orthorhombic CrNiGe in Cmcm, no. 63, neutral Ni antisite on the Cr site (Ni_Cr), 24 atoms per supercell by PBEsol+DMFT → largest paramagnetic-state d-shell local moment at long times 2.793 μB, largest equal-time local magnetic moment of any d shell 3.224 μB
triclinic ordered Hf0.25Zr0.75S1.5Se0.5 in P1, no. 1, neutral interstitial Li atom (Li_i), 24-atom cell, μ_i = μ_i(pure element) by r²SCAN+D3(BJ) → formation energy E_f -1.91 eV
monoclinic La5YAs6(010) in C2/m, no. 12, slab thickness = 19.3 Å by DFT (LDA) → work function 3.42 eV
monoclinic KNbO3 in Pm, no. 6, substitutional La on the Nb site (La_Nb), 1 out of 6 by AM05 (remark: doubtful: it includes the strain energy of another functional's geometry) → substitution energy E_sub 4.10 eV
SrMg2Ag2Sn2 in R-3m, neutral Mg-on-Sr antisite, 28-atom cell by HISS → average DOS within approximately ±0.4 eV of the Fermi level 0.209 states/eV per atom
orthorhombic ordered Cs0.5Rb1.5CaH4 in Amm2, no. 38 by DFT-PBEsol → formation enthalpy -0.36 eV atom⁻¹
Mo3S3SeTe2 in Cm by rVV10 → volume per atom 21.7 Å³/atom
cubic Y2Pd6B in Fm-3m, no. 225, substitutional Zn on the Pd site (Zn_Pd), 1 out of 24 by PET-OMat-S (machine-learned potential) → substitution energy E_sub 1.47 eV
monoclinic Au8Ag3 in C2/m, no. 12 by PET-OMat-S (machine-learned potential) → bulk modulus B_0 123 GPa
orthorhombic KAuSe in Cmcm, no. 63 by DFT-PBEsol → formation enthalpy -0.67 eV atom⁻¹
triclinic Sc3Pt7Si4 in P-1, no. 2, substitutional Hf on the Sc site (Hf_Sc) (16-fold site), 1 out of 6 by r²SCAN+rVV10+SOC → average DOS within approximately ±0.4 eV of the Fermi level 0.446 states/eV per atom
tetragonal RuSn2(100) in I4/mcm, no. 140, slab thickness = 6.4 Å by r²SCAN+SOC → work function 4.06 eV
triclinic SrAu10Zn2 in P-1, no. 2, neutral Zn antisite on the Au site (Zn_Au) (14-fold site), 26 atoms per supercell by DFT-r2SCAN → mean outward displacement of first-shell atoms from the defect site -0.022 Å, maximum host-atom displacement 0.351 Å
hexagonal ordered Nb2In0.5Ga0.5B in P-6m2, no. 187, substitutional Ge on the Ga site (Ge_Ga), 1 out of 4 by PET-OMat-S (machine-learned potential) → substitution energy E_sub -0.45 eV
tetragonal WRh2Al in P4/mmm, no. 123 by DFT (LDA) → volume per atom 13.5 Å³/atom
monoclinic MoAl4 in Cm, no. 8, substitutional Ge on the Al site (Ge_Al) (site 1 of 7), 1 out of 24 by DFT-HSE06 → substitution energy E_sub 0.22 eV